NbSeS (space group P-3m1, No. 164), P-3m1 ordering, 12% unlike pairs by rev-vdW-DF2 → formation energy -1.02 eV per atom
ordered Hg₀.₆Zn₀.₄S (space group I-4m2, No. 119), uniaxial strain ε = +0.5% along [001] by DFT (PBEsol) (remark: doubtful: the gap is so narrow that the bands may be inverted) → hole mass (harmonic mean over directions) 0.085 m_e
CoBiO (space group R-3m, No. 166) by SevenNet-0 (machine-learned potential) → lowest optical phonon at the zone centre (negative if imaginary) 27.14 cm⁻¹
CaInCl₃ (space group R3m, No. 160) by AM05 → calculated band gap 3.91 eV
AuTaBr₆ (space group R-3, No. 148), external pressure of 2 GPa by GLLB-SC (remark: doubtful) → hole mass (harmonic mean over directions) 0.718 m_e
AlO (space group Imm2, No. 44) by DFT (PBEsol) → volume 14.7 Å³ per atom
CrN (space group I4/mmm, No. 139), (110) plane strained biaxially by +2%, remaining dimensions unchanged by DFT (PBEsol) → magnetic moment 0.00 μB per atom
Cs2SnClBr5 (space group I4mm) by r²SCAN+rVV10 → formation energy -1.70 eV per atom